Calculated properties

Compound  Symmetry  Case  Method  Remark  Electron effective mass m* [m₀]
TiSiO4  P2, no. 3  at 5 GPa  optB88-vdW  doubtful  3.53
LaBi2FeO6  R3  at 5 GPa  r2SCAN meta-GGA  doubtful  3.94
TiSiC2  P3m1, no. 156  -  DFT-LDA  -  0.86
ordered Hf0.5Zr0.5O2  P-4m2, no. 115  at 4 GPa  DFT (PBE)  -  0.86
RbMgScN2  P-4m2  -  DFT (PBE)  -  0.38
ordered Ge0.1Si0.9  R3m, no. 160  -2% axial strain in the [1-100] direction  DFT (PBE)  doubtful: the gap is so narrow that the bands may be inverted  0.28
ordered Ge0.5Si2.5N4  I-4, no. 82  +4.5% (100) biaxial strain  DFT (PBEsol)  -  0.58
Sb2FeGaO6  R3, no. 146  -  WC  -  6.29
InGaO3  R3c, no. 161  -1.5% (0001) biaxial strain  DFT (PBEsol)  -  0.19
MgZn6O7  Cm, no. 8  +0.5% (001) biaxial strain  DFT (PBE)  -  0.16
Ga5AlP6  C222, no. 21  +1.2% (001) biaxial strain  GLLB-SC  -  0.32
SrPbHfTiO6  Pmm2, no. 25  -  DFT (PBEsol)  doubtful  0.79
paraelectric SbSI  -  -1.2% axial strain in the [010] direction  rev-vdW-DF2  -  0.33
theta-Al2O3  -  +0.8% (001) biaxial strain  DFT-LDA  -  0.38
Hf4S7Se  Pm  -  PBE+D3(BJ)  doubtful  0.52
LuTaO4  P-4m2, no. 115  -  DFT (PBE)  doubtful  0.70
GeO2  Pccn, no. 56  -  DFT (PBE)  -  0.40
HfGeO4  Cmmm, no. 65  -  DFT (PBE)  -  0.36
ScCl3  R-3, no. 148  +4.5% (0001) biaxial strain  PBE+D3(BJ)  doubtful  7.32
Cd3ICl5  -  sheet  DFT (PBEsol)  -  0.43
defect chalcopyrite ZnGa2S4  I-4  +1% biaxial strain in the (001) plane  DFT (PBE)  -  0.22
Sr2TiPbO6  I4/m, no. 87  -  DFT (PBEsol)  -  0.40
ordered Ba0.5Sr0.5ZrO3  P4/mmm, no. 123  +2.25% [100]/[001] shear strain  DFT-LDA  -  0.48
Al3AsSb2  P3m1, no. 156  -3% (10-10) biaxial strain, out-of-plane dimension fixed  revTPSS  doubtful  0.15